aminated monoclinic HfO<sub>2</sub>(001) (3.8 bridging NH<sub>2</sub>/nm², 3.8 bridging OH/nm²) after adsorption of 5.7 HCl/nm² (lateral cell area of 1.05 nm²) was studied in HSE06//r2SCAN+rVV10 (remark: a rebuilt layer, which a real surface needn't reach; the starting surface has a lower form), where its highest occupied level of the slab's upper half (relative to vacuum) equals -6.80 eV and its lowest unoccupied level of the slab's upper half (relative to vacuum) equals -2.29 eV.

Within rev-vdW-DF2//r2SCAN+rVV10, bis(tert-butylimido)bis(dimethylamido)molybdenum adsorbed on a full inhibitor layer of (dimethylamino)trimethylsilane (bound by SiMe3(NMe2) + H* → SiC3H9* + C2H7N; 2.8 per nm²) on amorphous SiO<sub>2</sub> with 4.1 OH per 100 Å² of surface (lateral cell area: 1.45 nm²) (remark: not checked against measurements; one patch of a glass that a learned potential made; the slab has a lower form) is found to have a molecular adsorption energy (negative if bound) of -0.54 eV.

An In atom (neighbours O at 2.11, 2.14, 2.16, 2.20, 2.22 and 2.28 Å; nearest metal Zn at 2.92 Å; 2.82 Å from the defect) at interstitial H (charge 0; as H on metal; nearest metals Zn at 1.7 Å, In at 2.0 Å, Zn at 2.3 Å, In at 2.8 Å and In at 2.9 Å) in amorphous InZnO_x (In/Zn = 1/2) was studied in HSE06 on r2SCAN geometries (remark: a learned potential made the glass; the structure isn't a minimum in HSE06; this method's Ga and In couplings were 30 to 70% too small in two measured radicals; the isotropic part lacks core polarization; this form is never the stable one in HSE06), where its isotropic ¹¹⁵In hyperfine coupling equals -43.8 MHz, its principal ¹¹⁵In hyperfine value (smallest in size) equals -43.2 MHz, its principal ¹¹⁵In hyperfine value (middle in size) equals -43.6 MHz and its principal ¹¹⁵In hyperfine value (largest in size) equals -44.6 MHz.

Within binary-encounter-Bethe (BEB) theory on Hartree-Fock orbitals with an ωB97M-V threshold, gaseous B(vinyl)2 (name: divinylboron) (remark: not checked against measurements) is found to have a total electron-impact ionization cross section at 50 eV of 11.3 Å², a total electron-impact ionization cross section at 70 eV of 11.8 Å², a total electron-impact ionization cross section at 100 eV of 11.3 Å², a total electron-impact ionization cross section at 200 eV of 8.80 Å², a total electron-impact ionization cross section at 500 eV of 5.09 Å² and a total electron-impact ionization cross section at 1000 eV of 3.07 Å².

An As<sub>Cd</sub> center in cadmoselite (CdSe) was studied in r2SCAN+rVV10 with HSE06 band edges (remark: spin-orbit coupling matters here, and is left out; a charge may not be stable), where its transition level above valence band (+2/+1) equals 0.01 eV and its transition level below conduction band (+2/+1) equals 1.58 eV.

Within ωB97X-D3(BJ), gaseous MoHCl⁻ (sextet, anion of: chlorohydridomolybdenum) is found to have a zero-point energy of 0.138 eV.

the gas-phase reaction AlMe2(NEt2) → AlMe2 + NEt2 was studied in PBE0-D3(BJ), where its Al-N distance to the leaving ligand in the reactant equals 1.782 Å, its total Wiberg-Mayer bond order to the leaving ligand equals 0.93, its relaxed force constant of the bond that breaks equals 368 N/m, its Bader charge on the leaving ligand in the reactant equals -0.80 e and its electronic dissociation energy to unrelaxed fragments equals 402 kJ/mol.

An O atom (bonded to 1 In and 2 Ga; 3.63 Å from the defect) at an O vacancy holding two H (charge +2; as one H on metal and a hydroxyl; the missing O was bonded to 2 In and 2 Zn; nearest metals In at 1.9 Å, In at 2.1 Å, Zn at 2.4 Å, Zn at 3.1 Å and Ga at 3.6 Å) in reduced-density amorphous InGaZnO<sub>4</sub> (ρ = 5.53 g cm⁻³) was studied in LAK on r2SCAN geometries (remark: such values missed their lab check; a learned potential made the glass), where its quadrupole coupling C_Q of ¹⁷O equals 5.23 MHz.

Within harmonic transition-state theory on r2SCAN+rVV10//rev-vdW-DF2, the formation of RhF<sub>5</sub>* and SiCl<sub>3</sub>F* from RhF<sub>6</sub>* and SiCl<sub>3</sub>* on the Si-terminated (011) facet of MnP-type RhSi (b < a < c setting) (remark: the same calculation in rev-vdW-DF2 missed its lab check on barriers; no saddle, as the path falls straight to the products; further bonds break past the saddle) is found to have a log10 of the forward rate constant in s⁻¹ (200 °C, per site at unit coverages) of 3.1, a log10 of the forward rate constant in s⁻¹ (300 °C, per site at unit coverages) of 4.6, a log10 of the forward rate constant in s⁻¹ (400 °C, per site at unit coverages) of 5.6 and a log10 of the backward rate constant in s⁻¹ (300 °C, per site at unit coverages) of -11.5.

An O atom (bonded to 1 Ga and 2 Zn; 2.90 Å from the defect) (the higher in shift of 2 such) at an O vacancy holding one H (charge -1; as H on metal; the missing O was bonded to 1 Ga and 2 Zn; nearest metals Zn at 1.8 Å, Zn at 2.1 Å, Zn at 2.7 Å, Zn at 2.7 Å and Ga at 2.9 Å) in amorphous Ga-Zn oxide (Ga:Zn = 1:5) was studied in DFT (r2SCAN) (remark: not checked against measurements; a learned potential made the glass; metals trap two of the electrons, and in HSE06 such forms are almost never as stable as charge +1; without the cell's charged background, about 0.2 eV higher per unit of positive charge; with the core hole its sign may differ), where its initial-state O 1s binding-energy shift (relative to its element's mean in the defect-free film) equals -0.34 eV and its initial-state O 1s binding-energy shift (relative to the same atom without the defect) equals 0.29 eV.

The reaction Si-H* + BCl3 → Si-Cl* + BHCl2 on Si(100)-(2×1), with one H on each dimer atom (1.18 nm² cell) was studied in optB88-vdW//r2SCAN+rVV10 (remark: r2SCAN+rVV10 missed its lab check on barriers), where its activation barrier (from the adsorbed state) equals 0.57 eV and its transition-state energy (relative to the separated reactants) equals 0.20 eV.

Within r2SCAN + T-matrix and Boltzmann transport, a Pt<sub>Si</sub> center in β-Si<sub>3</sub>N<sub>4</sub> (orientationally averaged, 1×10²⁰ cm⁻³ defects in the -4 charge state, Pt displaced from the lattice site on relaxation, without phonon–carrier scattering) (remark: this method missed its lab check on dopants that give free carriers; this method makes the pure crystal's conductivity far too high) is found to have a lattice thermal conductivity at 300 K (with only the defect's mass change) of 66.5 W/(m K).

Within ωB97M-V//ωB97X-D3(BJ), the gas-phase dissociative electron attachment e⁻ + InH(NEt2) → InH⁻ + NEt2 (remark: not checked against measurements) is found to have a thermochemical threshold energy at 0 K of 0.77 eV.

Within optB88-vdW//r2SCAN+rVV10, the reaction RuO4 → RuO3* + O* at a full inhibitor layer of pyridine (bound by pyridine → pyridine*; 2.5 per nm²) on clean Ru(0001) surface (lateral cell area: 1.57 nm²) (remark: not checked against measurements; other bonds change too) is found to have a reaction energy (from the separated reactants to the adsorbed products) of -3.09 eV.

An F atom (bonded to C; F-C 1.36 Å; one of 4 alike) of intact adsorbed hexafluorobutadiene on clean Cu(111) surface (adsorbed at an areal density of 1.14/nm²) was studied in PBEsol ΔSCF on r2SCAN+rVV10 geometries (remark: not checked against measurements), where its core-level F 1s binding-energy shift (relative to F bonded to C in gaseous C4F6, 1.31 Å from its heavy neighbour, after adding the adsorbate-free surface's work function) equals -3.96 eV.

Within transition-state theory on rev-vdW-DF2//r2SCAN+rVV10, the etch step (*Ge)3GeH + CF2(g) → (*Ge)2GeH-CF2-*Ge (CF2 inserting into the Ge-Ge back bond) on H/Ge(111) at a coverage of one H on every top-layer Ge atom (periodic slab with a lateral area of 1.25 nm²) (remark: r2SCAN+rVV10 missed its lab check on barriers) is found to have a log10 of the rate of crossing the barrier in s⁻¹ (from the gas at 1 Torr, per free site, 25 °C) of -6.7, a log10 of the rate of crossing the barrier in s⁻¹ (from the gas at 1 Torr, per free site, 250 °C) of -3.3, a log10 of the rate of crossing the barrier in s⁻¹ (from the gas at 1 Torr, per free site, 600 °C) of -1.3 and a log10 of the rate constant of crossing the barrier in s⁻¹ (from the adsorbed state, 25 °C) of 1.6.

Within r2SCAN+rVV10 on rev-vdW-DF2 geometries, an ordered monolayer of the thiol C18H38S (R-SH → RS* + ½ H2, R = octadecyl) on pristine TiN(100) (molecules packed at 4.48 per nm², 2 to a cell) (remark: this kind of calculation missed its lab check; such changes were mostly too negative) is found to have a change in work function on coating of 1.08 eV.

CaF⁻ formation by gas-phase elimination of atomic F from CaF<sub>2</sub>⁻ was studied in ωB97M-V//ωB97X-D3(BJ) (remark: not checked against measurements), where its dissociation energy at 0 K equals 5.66 eV.

Within ωB97X-D3(BJ), the gas-phase reaction Hf(MeCp)2(CH3)2 + Si(NH2)4 → Hf(NHSi(NH2)3)(MeCp)2(CH3) + CH4 (second reactant: a molecular model of an amino group; surface modeled: silicon nitride) is found to have an activation entropy at 298 K and 1 bar (from separated reactants, singlet path) of -206.6 J/(mol K) and a zero-point contribution to the activation enthalpy (from separated reactants, singlet path) of 2.0 kJ/mol.

A Ga atom (bonded to 4 O; 3.74 Å from the defect) at an O vacancy holding two H (charge 0; as two H on metals; the missing O was bonded to 1 In and 2 Ga; nearest metals Ga at 1.8 Å, In at 2.1 Å, Ga at 2.5 Å, Zn at 3.3 Å and Ga at 3.4 Å) in amorphous mixed oxide of indium, gallium and zinc in the atomic proportions 2:3:1 was studied in DFT (r2SCAN) (remark: such values missed their lab check; a learned potential made the glass), where its quadrupole coupling C_Q of ⁷¹Ga equals 28.6 MHz and its field-gradient asymmetry η equals 0.49.

Within HSE06 on r2SCAN geometries, an O atom (neighbours In at 2.09 Å (which has 5 O), In at 2.11 Å (5 O), In at 2.19 Å (6 O); H at 2.28 Å; 2.28 Å from the defect) at an O vacancy holding two H (charge 0; as two H on metals; the missing O was bonded to 1 In, 1 Ga and 1 Zn; nearest metals Zn at 1.5 Å, Ga at 2.0 Å, In at 2.2 Å, Ga at 2.8 Å and Zn at 3.7 Å) in amorphous In-Ga-Zn oxide (In:Ga:Zn = 2:1:1) (remark: such values missed their lab check; a learned potential made the glass; the sign means little, as η is near 1) is found to have a quadrupole coupling C_Q of ¹⁷O of 2.83 MHz and a field-gradient asymmetry η of 0.94.

Within rev-vdW-DF2, the reaction H2O* + F* → HF* + OH* on Ir(111) (remark: the saddle is only one stage's, and another may be higher; DFT didn't follow the whole path) is found to have a O-H distance in the transition state (breaking bond) of 2.44 Å, a H-F distance in the transition state (forming bond) of 0.94 Å, a magnitude of the transition state's imaginary frequency (rigid slab) of 217 cm-1, a net Bader charge on the adsorbate in the transition state of -0.44 e and a zero-point correction to the forward barrier of -0.07 eV.

F_O in amorphous In-Zn oxide (In:Zn = 1:3) (O site with bond lengths of 1.92, 2.15 Å (O–Zn) and 2.17, 2.43 Å (O–In) before defect formation, ε<sub>F</sub> at the CBM, μ = ½E(F<sub>2</sub>) and ½E(O<sub>2</sub>)) was studied in DD-PBE0 (remark: a learned potential made the glass; not checked against measurements; one site in one model), where its formation energy (charge +1) equals -0.97 eV.

the reaction Rh(CH2CHCHCH2)Cp(g) + 9/2 N2H4(g) → Rh(s) + 9 HCN(g) + 10 H2(g) was studied in optB88-vdW//rev-vdW-DF2 (remark: this method missed its lab check, putting depositions too far uphill), where its electronic reaction energy equals 8.50 eV, its reaction free energy with each gas at 1 bar (200 °C) equals -3.28 eV, its reaction free energy with each gas at 1 bar (300 °C) equals -5.17 eV and its reaction free energy with each gas at 1 bar (400 °C) equals -7.08 eV.